1. Ca2NiB10 (#55): r²SCAN DOS(E_F) 0.063 per eV per atom
2. ZnIn5Ga (#15): r²SCAN DOS(E_F) 0.40 per eV per atom
3. Ti2MoGa (#123): r²SCAN DOS(E_F) 0.58 per eV per atom
4. Y2RhIrGa4 (Amm2): r²SCAN DOS(E_F) 0.63 per eV per atom
5. YSc2CBi (#123): r²SCAN DOS(E_F) 0.66 per eV per atom
6. Ba3Ag4In4 (Immm): r²SCAN DOS(E_F) 0.71 per eV per atom
7. Hf6Rh5Pd (#71): r²SCAN DOS(E_F) 0.65 per eV per atom
8. Sc5Mg2Rh2Cu (#127): r²SCAN DOS(E_F) 0.78 per eV per atom
9. Mg14NbGa (#38): r²SCAN DOS(E_F) 0.38 per eV per atom
10. ordered Ba0.5Ca0.5PdZn (#164): r²SCAN DOS(E_F) 0.37 per eV per atom
11. Ca2AuAl7 (P-4m2): r²SCAN DOS(E_F) 0.20 per eV per atom
12. ZrCo2GaAl4 (#139): r²SCAN DOS(E_F) 0.36 per eV per atom
13. Sc5Mo2C7 (#65): r²SCAN DOS(E_F) 0.20 per eV per atom
14. TiSb2 (#140): r²SCAN DOS(E_F) 0.18 per eV per atom
15. BaMg2Si2 (#129): r²SCAN DOS(E_F) 0.17 per eV per atom
16. BaNi2Sn2 (#129): r²SCAN DOS(E_F) 0.67 per eV per atom
17. Ta2Co3Ru (#194): r²SCAN DOS(E_F) 1.19 per eV per atom
18. YGe2 (#65): r²SCAN DOS(E_F) 0.39 per eV per atom
19. Mn2CuAl3 (#123): r²SCAN DOS(E_F) 0.36 per eV per atom
20. Fe2Si3 (#164): r²SCAN DOS(E_F) 0.62 per eV per atom
21. YSc2Ru (#63): r²SCAN DOS(E_F) 0.91 per eV per atom
22. layered perovskite Na2Eu2Ti3O10: r²SCAN DOS(E_F) 0.36 per eV per atom
23. La2Mg3Ag9 (#21): r²SCAN DOS(E_F) 0.45 per eV per atom
24. Y3Ni2Si4 (#12): r²SCAN DOS(E_F) 0.50 per eV per atom